| compound | symmetry | system | theory | remark | result | expt. |
|---|---|---|---|---|---|---|
| ordered Rb0.5K0.5O3 | C2/m, monoclinic | - | LDA | - | E_f -0.85 eV/atom | - |
| CaInFeF6 | P3m1, trigonal | - | SevenNet-0 (machine-learned potential) | - | lowest optical-branch frequency at the BZ center (negative for an imaginary mode) -126.9 1/cm | - |
| Ga4CO4 | I-4, tetragonal | - | HISS | - | elastic stiffness constant C33 183.3 GPa; elastic stiffness constant C44 97.50 GPa; ν_VRH 0.290; v_L (polycrystal) 6.399 km/s; v_t (polycrystal) 3.479 km/s; Debye temperature (elastic) 494.5 K | - |
| LaScCu2O4 | P-3m1, trigonal | using the YScCu2O4 cell parameters | HSE06+BSE | - | n(589 nm) with excitonic effects 2.534 | - |
| BeZnB | F-43m | - | AM05 | without LO-TO splitting | highest phonon wavenumber at q = 0 (without LO–TO splitting) 524 1/cm | - |
| SnPtS3Se | Cm, monoclinic | ε_[001] = +2%, uniaxial | rVV10 | - | strain energy 3.030 meV atom⁻¹; applied uniaxial stress (σ > 0 for tension) 2.185 GPa | - |
| Nb10PbSi | C2/m, monoclinic | - | SevenNet-0 (machine-learned potential) | - | polycrystalline shear modulus in the Voigt-Reuss-Hill approximation 15.97 GPa; Hill Young's modulus E_H 46.39 GPa; ν_VRH 0.453; v_L (polycrystal) 4.581 km/s; v_t (polycrystal) 1.346 km/s; Debye temperature (elastic) 173.4 K | - |
| PbSnO3 | Pnma, orthorhombic | - | PBEsol | - | ρ 9.213 g/cc; mean NN distance 2.162 Å; lattice parameter a 5.757 Å; b 8.127 Å; cell length c 5.761 Å; avg. NN distance at the Pb site (8 neighbors) 2.709 Å | PbSnO3 (phase not stated): density = 8.1 g/cm³ |
| TaRu5Si4 | P4/mmm, tetragonal | under an applied pressure of 4 GPa | PBEsol | - | mean density of states in a window of roughly ±0.2 eV centred on E_F 0.356 states/eV per atom | - |
| AlGa3As2Sb2 | C2, monoclinic | - | r2SCAN | - | harmonic mean of the directional hole effective masses 0.135 mₑ; Γ-point frequency of the computational cell's topmost phonon branch 346.4 1/cm; ΔE_mix vs. I-42d Al2AsSb and I-42d Ga2AsSb 3.051 meV atom⁻¹ | - |
| MgZnZr2Rh2 | Imma, orthorhombic | - | MACE-MPA-0 (machine-learned potential) | - | E_f -0.53 eV/atom | - |
| ordered Cs2Te0.5Se0.5 | P4/mmm, tetragonal | - | vdW-DF-cx | - | CBM effective mass 0.34 mₑ | - |